We ran PBEsol on the (010) YAsS surface in No. 62 (3.8 Å film) and found that its γ_surf is 0.72 J/m2.
We ran HSE12s on the (001) La3FeC3 surface in No. 63 (13.6 Å film) (remark: doubtful: it includes the strain energy of another functional's geometry) and found that its γ_surf is 0.93 J/m2.
When the (11-20) SrBiO3 surface in No. 148 (12.2 Å film) is calculated with HSE06, the γ_surf is 0.47 J/m2.
When the (110) surface of AgAt in F-43m (7.0 Å film) is calculated with WC (remark: doubtful: it includes the strain energy of another functional's geometry), the γ_surf is 0.09 J/m2.